Relaxed structures from a DFT study of an Al vacancy near the interface of Al2O3 on Al0.25Ga0.75N(0001)

They can include metastable forms and reference structures, such as a clean host or a free molecule. Learned potentials proposed many of the starting structures, and made any amorphous part.

A periodic cell (Al70Ga56H4N75O79, charge +4, net moment 1 μB), relaxed in r2SCAN:
284
Lattice="11.4785 0 0 -0.4415 11.47 0 -0.3357 -0.4538 23.5157" pbc="T T T"
N 3.48 0.909 0.012
N 8.7 2.409 0.147
N 5.566 3.193 0.054
N 2.52 4.018 0.102
N 10.927 4.811 0.097
N 7.821 5.507 0.076
N 0.787 10.105 0.106
N 0.333 1.707 0.167
N 4.693 6.305 0.218
N 6.897 8.606 0.21
N 6.514 0.16 0.328
N 1.728 7.088 0.287
N 10.015 7.852 0.336
N 3.93 9.338 0.258
N 9.087 10.934 0.332
Al 5.172 1.478 0.691
Ga 2.162 2.207 0.659
Ga 10.444 3.031 0.708
Ga 7.33 3.732 0.659
Ga 4.309 4.474 0.741
Ga 2.581 10.646 0.681
Ga 10.911 11.379 0.727
Ga 1.2 5.251 0.764
Ga 9.546 6 0.78
Ga 6.523 6.77 0.768
Al 3.478 7.588 0.842
Ga 0.328 8.327 0.783
Al 8.254 0.736 0.86
Ga 8.639 9.103 0.883
Al 5.638 9.84 0.868
N 5.166 1.408 2.651
N 2.119 2.196 2.656
N 10.492 2.981 2.688
N 7.386 3.736 2.684
N 4.297 4.503 2.726
N 1.218 5.317 2.742
N 6.505 6.809 2.743
N 2.54 10.702 2.741
N 10.912 11.401 2.749
N 8.211 0.688 2.759
N 9.594 6.023 2.756
N 3.378 7.593 2.767
N 0.372 8.313 2.811
N 8.693 9.102 2.823
N 5.595 9.893 2.798
Ga 0.784 10.133 2.993
Al 3.431 0.991 3.239
Al 6.472 0.195 3.321
Ga 0.351 1.739 3.296
Ga 8.714 2.487 3.323
Ga 5.63 3.208 3.283
Ga 2.532 3.993 3.299
Ga 10.93 4.758 3.339
Ga 7.813 5.506 3.328
Ga 4.744 6.287 3.324
Al 1.672 7.037 3.345
Ga 10.024 7.807 3.336
Ga 9.119 10.9 3.349
Ga 6.917 8.581 3.396
Ga 3.804 9.391 3.365
N 3.459 1.18 5.137
N 6.496 0.167 5.241
N 0.306 1.749 5.286
N 8.778 2.472 5.303
N 5.654 3.221 5.264
N 2.541 3.98 5.276
N 10.916 4.719 5.321
N 7.794 5.547 5.298
N 4.794 6.314 5.3
N 1.668 7.005 5.261
N 10.013 7.839 5.309
N 9.155 10.834 5.326
N 6.961 8.572 5.363
N 3.71 9.442 5.474
Ga 8.235 0.708 5.924
Ga 5.206 1.447 5.898
Ga 2.071 2.22 5.947
Al 10.473 3.003 5.941
Ga 7.415 3.738 5.908
Ga 4.326 4.488 5.876
Ga 1.209 5.19 5.948
Ga 9.56 5.986 5.917
Al 6.528 6.804 5.912
Al 8.717 9.081 5.936
Ga 11.128 0.168 6.043
Ga 3.418 7.449 5.967
Ga 0.258 7.977 6.021
Ga 5.67 9.89 5.977
N 2.615 10.017 6.134
N 2.655 10.167 7.4
N 5.186 1.412 7.841
N 10.516 2.887 7.846
N 4.284 4.459 7.819
N 6.555 6.789 7.797
N 8.782 9.081 7.82
N -0.027 -0.057 7.886
N 8.303 0.692 7.876
N 2.06 2.23 7.912
N 7.462 3.684 7.86
N 1.25 5.218 7.914
N 9.629 5.998 7.853
N 3.46 7.539 7.877
N 0.354 8.274 7.869
N 5.653 9.86 7.889
Ga 4.81 6.235 8.445
Al 8.765 2.437 8.48
Ga 5.673 3.246 8.455
Al 2.58 4.004 8.498
Ga 10.908 4.708 8.533
Ga 7.856 5.505 8.491
Ga 7.011 8.577 8.477
Al 4.003 9.239 8.478
Ga 0.767 10.048 8.487
Ga 9.175 10.852 8.534
Ga 6.536 0.176 8.552
Ga 3.486 1.21 8.619
Al 0.341 1.701 8.585
Ga 1.707 7.014 8.556
Ga 10.036 7.761 8.55
N 4.788 6.261 10.344
N 3.873 9.405 10.324
N 8.795 2.448 10.352
N 5.62 3.255 10.373
N 2.668 3.967 10.389
N 7.832 5.523 10.425
N 6.959 8.683 10.389
N 0.887 10.043 10.415
N 9.241 10.866 10.443
N 6.485 0.197 10.483
N 3.389 0.888 10.47
N 0.319 1.671 10.496
N 10.891 4.685 10.483
N 1.71 7.02 10.486
N 10.082 7.75 10.464
Ga 7.427 3.703 10.942
Ga 1.245 5.189 10.924
Al 4.402 4.546 11.018
Ga 6.523 6.843 11.002
Ga 3.515 7.579 10.998
Ga 8.762 9.095 11.043
Al 5.62 9.897 11.018
Ga 8.312 0.674 11.102
Ga 5.176 1.508 11.089
Ga 2.08 2.237 11.125
Al 10.465 2.922 11.079
Al 2.577 10.58 11.097
Ga -0.037 -0.196 11.191
Ga 9.555 5.997 11.217
Ga 0.356 8.245 11.171
H 8.358 0.617 12.627
O 7.339 3.327 12.75
O 1.194 4.99 12.731
O 6.612 7.351 12.742
O 5.32 9.915 12.733
O 4.72 2.029 12.845
O 4.773 4.766 12.756
O 3.891 7.479 12.78
O 9.086 8.939 12.838
O 10.408 2.976 12.882
O -0.208 10.687 12.949
O 2.594 10.771 12.865
O 1.867 2.425 12.999
O 9.011 6.092 13.016
O 0.257 7.856 13.036
Al 8.167 7.634 13.597
Al 5.697 3.382 13.655
Al 0.494 3.594 13.71
Al 5.334 8.308 13.727
Al 8.758 2.845 13.782
Al 4.015 6.034 13.819
Al 0.864 6.37 13.812
Al 4.148 10.757 13.856
Al 3.308 2.168 14.014
Al 10.586 9.162 13.989
Al 1.143 11.138 14.188
O 8.698 1.265 14.618
O -0.343 5.306 14.58
O 2.435 6.168 14.659
O 5.563 0.415 14.817
O 4.155 3.539 14.839
Al 9.356 5.69 14.818
O 6.978 8.572 14.766
O 5.119 6.788 14.927
O 4.242 9.317 14.87
O 3.123 0.641 14.957
O 9.641 7.591 14.981
O 0.448 0.787 15.056
O 6.713 2.915 15.087
O 9.044 3.945 15.074
O 0.744 9.622 15.105
O 9.483 10.19 15.118
Al 10.172 0.443 15.277
O 0.898 3.345 15.421
Al 7.063 1.084 15.453
O 7.544 5.863 15.51
Al 8.009 9.558 15.864
Al 6.528 7.239 16.03
Al 7.507 4.148 16.19
Al -0.092 4.748 16.349
Al 4.539 0.756 16.367
Al 2.375 6.368 16.428
O 7.282 11.025 16.434
Al 0.561 1.931 16.563
Al 4.345 3.871 16.587
Al 4.044 9.042 16.563
O 2.534 8.113 16.743
O 10.319 1.3 16.786
O 9.764 5.689 16.815
O 0.738 6.191 16.827
Al 0.998 9.105 16.772
Al 9.669 7.472 16.915
O 6.158 1.357 17.047
O 8.007 8.168 16.982
O 3.807 2.266 17.107
O 5.927 4.445 17.209
O 5.322 7.962 17.233
O 3.254 5.112 17.302
O 10.811 8.791 17.298
O 3.958 10.671 17.309
O -0.194 3.429 17.568
O 8.485 3.717 17.68
Al 7.16 0.309 17.955
O 1.529 1.339 18.002
Al 9.608 2.397 17.962
O 1.568 9.811 18.365
Al 9.074 5.257 18.564
O 8.488 1.121 18.669
Al 3.235 2.231 18.781
O 9.728 7.112 18.864
Al 5.063 7.59 18.948
Al 5.879 4.561 19.025
Al 10.277 9.232 18.96
Al 1.517 -0.08 19.098
O 5.898 10.719 19.103
O 2.101 3.596 19.245
Al 2.915 5.234 19.242
Al 4.086 10.578 19.218
O -0.634 10.94 19.175
Al 0.274 3.365 19.348
O 4.639 5.929 19.313
O 1.665 6.573 19.35
O 3.739 8.738 19.3
O 8.684 10.024 19.253
O 3.393 0.534 19.488
O 10.555 2.071 19.491
O 4.777 3.202 19.506
O 10.626 4.843 19.543
Al 1.937 8.374 19.525
Al 9.847 0.405 19.574
O 7.509 5.141 19.573
Al -0.19 6.589 19.706
Al 7.097 9.609 19.729
O 6.486 8.015 19.822
O 0.102 8.453 19.965
O 1.57 -0.339 21.032
O 6.681 1.977 21.227
O 0.525 3.516 21.235
O 3.017 5.068 21.18
O 3.981 10.542 21.211
O 9.289 0.54 21.305
O 3.404 2.217 21.44
Al 5.205 2.86 21.36
O 5.771 4.676 21.438
O 2.026 8.587 21.366
Al 3.18 0.392 21.508
O 8.899 3.773 21.475
Al 7.563 5.053 21.485
O 10.813 6.312 21.477
O 7.208 9.682 21.512
O 7.997 6.848 21.624
O 4.812 7.561 21.623
Al 0.452 9.522 21.599
Al 8.307 2.042 21.746
Al 2.227 3.567 21.713
Al 10.565 4.477 21.66
Al 6.603 7.998 21.749
O 10.017 9.21 21.666
Al 4.452 5.817 21.844
Al 3.661 8.924 21.878
Al 9.606 7.469 22.005
Al 8.722 10.402 22.009
H -0.02 1.242 22.659
H 6.209 -0.339 22.816
H 1.383 6.658 22.779

A periodic cell (Al70Ga56H4N75O79, net moment 1 μB), relaxed in r2SCAN:
284
Lattice="11.4785 0 0 -0.4415 11.47 0 -0.3357 -0.4538 23.5157" pbc="T T T"
N 3.492 0.892 0.01
N 5.579 3.188 0.026
N 8.721 2.403 0.148
N 2.529 4.011 0.111
N 10.947 4.8 0.112
N 7.843 5.502 0.065
N 0.802 10.096 0.06
N 0.349 1.687 0.181
N 4.712 6.294 0.2
N 6.923 8.596 0.183
N 6.542 0.167 0.299
N 1.733 7.086 0.268
N 10.041 7.849 0.326
N 3.948 9.333 0.252
N 9.115 10.925 0.329
Al 5.185 1.465 0.702
Ga 2.172 2.191 0.695
Ga 10.472 3.012 0.746
Ga 7.35 3.726 0.683
Ga 2.566 10.627 0.749
Ga 4.321 4.469 0.761
Ga 1.218 5.261 0.8
Ga 9.57 6.006 0.81
Ga 6.538 6.768 0.782
Al 3.484 7.574 0.838
Ga 10.957 11.344 0.803
Al 8.285 0.723 0.878
Ga 0.355 8.356 0.851
Ga 8.668 9.096 0.903
Al 5.669 9.842 0.852
N 5.186 1.402 2.641
N 2.139 2.183 2.666
N 10.512 2.974 2.702
N 7.397 3.733 2.683
N 4.311 4.492 2.723
N 6.517 6.805 2.738
N 3.39 7.558 2.721
N 5.665 9.901 2.735
N 2.557 10.678 2.725
N 10.953 11.377 2.744
N 8.242 0.687 2.758
N 1.234 5.308 2.754
N 9.609 6.019 2.764
N 0.397 8.311 2.788
N 8.726 9.095 2.819
Al 6.503 0.187 3.331
Al 3.448 0.955 3.256
Ga 0.363 1.701 3.347
Ga 5.639 3.198 3.312
Ga 2.541 3.98 3.333
Ga 3.865 9.371 3.335
Ga 8.732 2.479 3.35
Ga 10.945 4.75 3.378
Ga 7.828 5.509 3.357
Ga 4.745 6.288 3.353
Al 1.679 7.048 3.373
Ga 10.074 7.813 3.387
Ga 6.95 8.587 3.409
Ga 0.825 10.123 3.405
Ga 9.169 10.896 3.395
N 3.468 1.196 5.143
N 6.522 0.18 5.237
N 3.992 9.23 5.235
N 0.3 1.727 5.311
N 8.778 2.478 5.313
N 5.654 3.219 5.275
N 2.534 3.985 5.292
N 10.92 4.703 5.341
N 7.806 5.544 5.312
N 4.793 6.294 5.311
N 1.658 7.025 5.274
N 10.029 7.824 5.338
N 0.645 10.072 5.302
N 9.162 10.845 5.35
N 7.003 8.56 5.36
Ga 8.284 0.684 5.929
Ga 5.215 1.433 5.922
Ga 7.419 3.739 5.919
Ga 4.316 4.496 5.889
Ga 9.598 6.021 5.923
Al 6.525 6.807 5.909
Ga 3.41 7.557 5.932
Al 8.744 9.085 5.934
Ga 5.648 9.878 5.932
Ga 11.385 -0.066 5.984
Ga 2.051 2.216 5.97
Al 10.493 2.96 5.95
Ga 1.209 5.256 5.955
Ga 0.35 8.308 5.957
N 4.266 4.484 7.833
N 6.531 6.802 7.799
N 8.755 9.094 7.832
N -0.074 -0.047 7.935
N 8.276 0.705 7.889
N 5.159 1.441 7.858
N 2.046 2.231 7.93
N 10.493 2.901 7.863
N 7.436 3.695 7.874
N 1.246 5.222 7.932
N 9.612 6.004 7.867
N 3.429 7.603 7.876
N 0.339 8.299 7.9
N 5.591 9.871 7.871
N 2.551 10.59 8.046
Ga 5.627 3.233 8.445
Ga 4.759 6.287 8.418
Ga 6.966 8.611 8.445
Ga 6.497 0.186 8.515
Ga 3.389 0.93 8.502
Al 8.745 2.445 8.47
Al 2.569 3.971 8.487
Ga 10.902 4.715 8.512
Ga 7.836 5.519 8.473
Ga 1.675 7.049 8.521
Ga 10.051 7.783 8.515
Al 3.87 9.35 8.467
Ga 0.776 10.083 8.539
Ga 9.183 10.882 8.509
Al 0.321 1.686 8.558
N 4.767 6.271 10.338
N 8.775 2.462 10.355
N 5.603 3.266 10.381
N 2.651 3.978 10.396
N 7.809 5.531 10.422
N 6.939 8.691 10.38
N 3.863 9.399 10.378
N 6.457 0.201 10.474
N 3.366 0.897 10.489
N 0.299 1.68 10.505
N 10.873 4.692 10.485
N 1.69 7.025 10.493
N 10.056 7.752 10.462
N 0.832 10.037 10.52
N 9.206 10.881 10.456
Ga 7.404 3.711 10.923
Ga 1.232 5.196 10.897
Ga 5.121 1.511 11.037
Al 4.382 4.558 10.992
Ga 6.501 6.859 10.965
Ga 3.494 7.589 10.983
Ga 8.745 9.102 11.008
Al 5.597 9.9 10.998
Ga 8.275 0.681 11.075
Ga 2.082 2.228 11.074
Al 10.455 2.927 11.055
Al 2.549 10.594 11.099
Ga -0.069 -0.187 11.196
Ga 9.537 6.004 11.18
Ga 0.334 8.251 11.155
H 8.303 0.688 12.609
O 1.166 4.989 12.727
O 6.598 7.335 12.732
O 5.341 9.899 12.738
O 7.34 3.365 12.758
O 4.745 4.762 12.751
O 3.873 7.47 12.786
O 9.066 8.956 12.831
O 4.737 2.024 12.857
O 10.408 2.974 12.88
O 2.591 10.784 12.904
O 1.871 2.424 12.995
O 9.004 6.101 13.014
O -0.252 10.728 13.001
O 0.232 7.873 13.057
Al 5.695 3.388 13.631
Al 8.157 7.64 13.563
Al 0.515 3.564 13.676
Al 5.321 8.284 13.702
Al 8.763 2.847 13.756
Al 3.99 6.024 13.81
Al 0.839 6.372 13.79
Al 4.167 10.731 13.833
Al 3.32 2.17 13.992
Al 10.573 9.188 13.956
Al 1.144 11.156 14.187
O 8.692 1.277 14.63
O -0.361 5.347 14.602
O 2.407 6.167 14.661
O 5.549 0.395 14.82
O 4.144 3.548 14.844
Al 9.337 5.699 14.801
O 6.966 8.556 14.761
O 5.103 6.766 14.926
O 4.24 9.301 14.868
O 3.101 0.691 14.998
O 9.605 7.597 14.991
O 0.444 0.803 15.064
O 6.687 2.91 15.091
O 9.031 3.947 15.062
O 0.755 9.651 15.124
O 9.477 10.19 15.127
Al 10.172 0.443 15.263
Al 7.047 1.083 15.441
O 0.868 3.354 15.408
O 7.527 5.847 15.526
Al 8.002 9.542 15.851
Al 6.512 7.229 16.016
Al 7.5 4.135 16.187
Al -0.112 4.741 16.336
Al 4.513 0.756 16.357
Al 2.356 6.354 16.429
O 7.267 11.01 16.418
Al 0.557 1.928 16.557
Al 4.352 3.869 16.588
Al 4.032 9.031 16.56
O 2.517 8.103 16.741
O 10.313 1.279 16.786
O 9.749 5.692 16.822
Al 0.994 9.119 16.776
O 0.739 6.145 16.884
Al 9.653 7.475 16.91
O 6.15 1.342 17.043
O 7.989 8.166 16.986
O 3.816 2.272 17.13
O 5.932 4.427 17.231
O 5.313 7.95 17.224
O 3.269 5.118 17.295
O 10.811 8.782 17.301
O 3.953 10.663 17.3
O -0.206 3.41 17.554
O 8.488 3.703 17.672
Al 7.161 0.294 17.939
O 1.514 1.326 17.996
Al 9.611 2.386 17.955
O 1.572 9.813 18.365
Al 9.079 5.25 18.559
O 8.485 1.112 18.657
Al 3.267 2.238 18.812
O 9.727 7.124 18.866
Al 5.068 7.585 18.946
Al 10.275 9.208 18.976
Al 1.52 -0.081 19.102
Al 5.89 4.55 19.053
O 5.9 10.709 19.093
O 2.104 3.595 19.213
Al 2.925 5.225 19.243
O 8.679 10.023 19.205
Al 4.084 10.573 19.216
O -0.633 10.923 19.182
Al 0.276 3.366 19.338
O 4.649 5.923 19.305
O 3.744 8.733 19.265
O 1.687 6.566 19.359
O 3.4 0.531 19.472
O 10.558 2.063 19.485
O 4.787 3.194 19.526
O 10.642 4.847 19.497
Al 1.946 8.37 19.525
Al 9.845 0.392 19.565
O 7.528 5.13 19.573
Al -0.18 6.578 19.693
Al 7.107 9.604 19.722
O 6.498 8.01 19.805
O 0.121 8.433 19.953
O 1.58 -0.341 21.018
O 6.708 1.991 21.213
O 0.541 3.528 21.218
O 3.04 5.045 21.171
O 3.983 10.533 21.191
O 9.289 0.527 21.291
O 2.047 8.591 21.346
O 3.399 2.208 21.425
Al 5.223 2.855 21.413
O 5.791 4.68 21.415
Al 3.181 0.38 21.542
O 8.927 3.768 21.469
Al 7.587 5.05 21.511
O 10.817 6.291 21.458
O 7.231 9.677 21.494
O 8.018 6.844 21.603
O 4.821 7.561 21.596
O 10.017 9.198 21.618
Al 0.471 9.52 21.625
Al 2.234 3.562 21.745
Al 10.586 4.467 21.711
Al 8.327 2.037 21.765
Al 4.466 5.814 21.848
Al 6.623 7.992 21.754
Al 3.669 8.924 21.901
Al 9.627 7.461 22.015
Al 8.742 10.395 22.027
H -0.005 1.208 22.675
H 6.243 -0.309 22.79
H 1.358 6.652 22.763

A periodic cell (Al70Ga56H4N75O79, charge +2, net moment 1 μB), relaxed in r2SCAN:
284
Lattice="11.4785 0 0 -0.4415 11.47 0 -0.3357 -0.4538 23.5157" pbc="T T T"
N 3.509 0.912 0.003
N 5.598 3.191 0.033
N 8.74 2.411 0.147
N 2.542 4.019 0.106
N 10.957 4.801 0.104
N 7.861 5.506 0.069
N 0.811 10.102 0.071
N 0.366 1.679 0.205
N 4.731 6.289 0.192
N 6.959 8.595 0.188
N 6.572 0.183 0.295
N 1.731 7.093 0.283
N 10.071 7.853 0.344
N 3.966 9.341 0.317
N 9.147 10.931 0.349
Al 5.201 1.477 0.702
Ga 2.187 2.204 0.7
Ga 10.491 3.014 0.735
Ga 7.366 3.73 0.671
Ga 4.335 4.461 0.748
Ga 2.543 10.682 0.707
Ga 1.223 5.254 0.787
Ga 9.588 6.005 0.802
Ga 6.559 6.765 0.764
Al 3.488 7.536 0.791
Al 5.738 9.864 0.8
Ga 10.983 11.344 0.841
Al 8.319 0.738 0.876
Ga 0.372 8.38 0.876
Ga 8.703 9.102 0.9
N 5.21 1.408 2.638
N 2.155 2.192 2.664
N 10.532 2.974 2.699
N 7.417 3.741 2.68
N 4.323 4.503 2.721
N 1.244 5.322 2.748
N 6.532 6.811 2.735
N 3.403 7.563 2.726
N 5.704 9.91 2.732
N 2.577 10.713 2.722
N 8.277 0.687 2.763
N 9.628 6.031 2.766
N 0.426 8.355 2.843
N 8.748 9.105 2.827
N -0.466 11.353 2.816
Ga 3.893 9.391 2.867
Al 6.528 0.221 3.309
Al 3.476 0.999 3.346
Ga 8.753 2.494 3.338
Ga 5.656 3.206 3.305
Ga 2.551 3.983 3.33
Ga 7.848 5.508 3.347
Ga 4.772 6.28 3.326
Ga 0.39 1.714 3.354
Ga 10.957 4.751 3.365
Al 1.675 7.048 3.364
Ga 10.09 7.817 3.378
Ga 6.985 8.575 3.377
Ga 9.204 10.902 3.403
Ga 0.909 10.14 3.491
N 6.549 0.208 5.214
N 3.458 1.113 5.16
N 0.32 1.734 5.316
N 8.794 2.495 5.304
N 5.685 3.249 5.266
N 2.528 4.03 5.285
N 10.909 4.71 5.333
N 7.808 5.57 5.307
N 4.787 6.355 5.294
N 1.631 7.031 5.267
N 10.051 7.842 5.336
N 7.01 8.572 5.342
N 9.232 10.841 5.366
N 0.992 10.12 5.58
Ga 8.346 0.723 5.923
Ga 5.137 1.448 5.866
Ga 2.128 2.191 5.904
Ga 7.425 3.751 5.917
Ga 4.317 4.464 5.872
Ga 9.595 6.022 5.926
Al 6.53 6.811 5.917
Al 8.789 9.091 5.945
Ga -0.041 -0.029 6.03
Al 10.509 2.963 5.952
Ga 1.181 5.214 5.96
Ga 3.322 7.313 6.014
Ga 0.329 8.274 6.001
Ga 5.95 9.992 5.997
N 2.303 10.113 6.214
N 2.388 10.45 7.618
N 5.123 1.42 7.82
N 4.248 4.481 7.812
N 6.51 6.796 7.795
N 8.718 9.089 7.832
N 5.531 9.86 7.817
N 8.25 0.694 7.874
N 2.018 2.222 7.897
N 10.472 2.895 7.861
N 7.416 3.684 7.869
N 1.223 5.211 7.929
N 9.586 5.993 7.865
N 3.4 7.574 7.869
N 0.291 8.265 7.921
N -0.108 -0.05 7.962
Ga 3.34 0.915 8.4
Ga 5.603 3.216 8.43
Ga 4.761 6.255 8.439
Al 3.803 9.336 8.407
Ga 6.464 0.213 8.507
Al 8.726 2.439 8.475
Al 2.55 3.952 8.477
Ga 10.874 4.704 8.525
Ga 7.817 5.499 8.483
Ga 10 7.758 8.543
Ga 6.942 8.583 8.466
Ga 9.145 10.88 8.531
Al 0.302 1.691 8.564
Ga 1.62 7.018 8.558
Ga 0.679 10.05 8.572
N 4.739 6.264 10.339
N 3.808 9.41 10.294
N 6.423 0.19 10.438
N 3.327 0.848 10.389
N 8.75 2.445 10.354
N 5.574 3.254 10.36
N 2.632 3.96 10.382
N 7.782 5.523 10.424
N 6.894 8.69 10.374
N 0.273 1.67 10.5
N 10.849 4.684 10.488
N 1.665 7.012 10.5
N 10.02 7.745 10.473
N 0.808 10.025 10.501
N 9.174 10.872 10.465
Ga 7.377 3.695 10.922
Ga 1.213 5.172 10.909
Ga 5.077 1.495 10.997
Al 4.357 4.54 10.997
Ga 6.475 6.847 10.983
Ga 3.467 7.591 10.973
Ga 8.709 9.099 11.031
Al 5.548 9.903 10.977
Ga 8.236 0.671 11.086
Ga 2.06 2.203 11.053
Al 10.43 2.917 11.065
Al 2.515 10.585 11.09
Ga -0.098 -0.189 11.208
Ga 9.509 5.991 11.201
Ga 0.3 8.236 11.174
H 8.21 0.642 12.616
O 7.321 3.351 12.746
O 4.735 4.757 12.747
O 1.165 4.974 12.729
O 6.586 7.356 12.729
O 5.282 9.916 12.707
O 4.705 2.005 12.813
O 3.866 7.486 12.764
O 9.051 8.949 12.837
O 10.389 2.968 12.88
O 2.562 10.777 12.87
O 1.857 2.4 12.972
O 8.984 6.096 13.019
O -0.266 10.709 12.991
O 0.222 7.856 13.052
Al 5.679 3.363 13.626
Al 8.142 7.636 13.579
Al 0.501 3.551 13.677
Al 5.308 8.315 13.702
Al 8.74 2.852 13.77
Al 3.993 6.041 13.794
Al 0.84 6.361 13.796
Al 4.128 10.767 13.839
Al 3.303 2.148 13.976
Al 10.56 9.168 13.977
Al 1.129 11.134 14.179
O 8.7 1.27 14.616
O -0.363 5.335 14.597
O 2.415 6.166 14.65
O 5.563 0.407 14.81
O 4.15 3.505 14.831
Al 9.339 5.699 14.81
O 6.959 8.571 14.761
O 5.097 6.788 14.914
O 4.228 9.323 14.859
O 3.127 0.641 14.957
O 9.612 7.599 14.987
O 0.454 0.79 15.067
O 6.704 2.908 15.074
O 9.032 3.95 15.068
O 0.746 9.628 15.114
O 9.476 10.189 15.131
Al 10.176 0.442 15.265
Al 7.061 1.081 15.441
O 0.876 3.344 15.402
O 7.527 5.857 15.516
Al 7.999 9.55 15.858
Al 6.51 7.236 16.013
Al 7.502 4.14 16.183
Al -0.102 4.741 16.335
Al 4.536 0.755 16.355
Al 2.37 6.357 16.421
O 7.272 11.019 16.426
Al 0.562 1.927 16.561
Al 4.351 3.858 16.575
Al 4.037 9.039 16.551
O 2.529 8.104 16.737
O 10.317 1.287 16.784
O 9.755 5.697 16.821
Al 1.001 9.11 16.774
O 0.75 6.151 16.866
Al 9.657 7.48 16.913
O 6.161 1.354 17.04
O 7.993 8.167 16.983
O 3.814 2.261 17.118
O 5.931 4.428 17.213
O 5.317 7.957 17.223
O 3.279 5.116 17.29
O 10.818 8.784 17.303
O 3.967 10.666 17.302
O -0.195 3.417 17.555
O 8.491 3.709 17.673
Al 7.166 0.306 17.946
O 1.527 1.331 18.004
Al 9.613 2.39 17.957
O 1.584 9.809 18.365
Al 9.088 5.254 18.557
O 8.493 1.115 18.667
Al 3.266 2.234 18.799
O 9.742 7.127 18.871
Al 5.079 7.593 18.942
Al 5.899 4.553 19.031
Al 10.287 9.211 18.975
Al 1.529 -0.084 19.101
O 5.909 10.718 19.103
O 2.116 3.597 19.22
Al 2.933 5.229 19.235
O 8.694 10.023 19.223
Al 4.097 10.575 19.213
O -0.621 10.925 19.186
Al 0.287 3.363 19.336
O 4.66 5.93 19.317
O 3.756 8.738 19.289
O 1.695 6.572 19.356
O 3.413 0.53 19.484
O 10.565 2.066 19.485
O 4.8 3.197 19.516
O 10.648 4.846 19.514
Al 1.959 8.373 19.534
Al 9.858 0.395 19.567
O 7.531 5.14 19.567
Al -0.168 6.581 19.696
Al 7.117 9.618 19.733
O 6.501 8.022 19.82
O 0.134 8.443 19.967
O 1.595 -0.344 21.025
O 6.717 1.981 21.222
O 0.551 3.52 21.221
O 3.046 5.055 21.171
O 4 10.537 21.218
O 9.31 0.531 21.301
O 3.42 2.217 21.428
Al 5.236 2.856 21.388
O 5.807 4.678 21.423
O 2.059 8.585 21.375
Al 3.197 0.392 21.524
O 8.933 3.771 21.467
Al 7.6 5.052 21.491
O 10.842 6.296 21.468
O 7.251 9.683 21.511
O 8.041 6.845 21.611
O 4.837 7.573 21.633
O 10.037 9.2 21.643
Al 0.476 9.52 21.617
Al 2.247 3.565 21.731
Al 10.597 4.468 21.686
Al 6.648 7.994 21.743
Al 8.341 2.039 21.756
Al 4.483 5.815 21.824
Al 3.682 8.931 21.911
Al 9.651 7.461 22.023
Al 8.768 10.402 22.034
H 0.006 1.175 22.699
H 6.278 -0.272 22.784
H 1.329 6.669 22.778
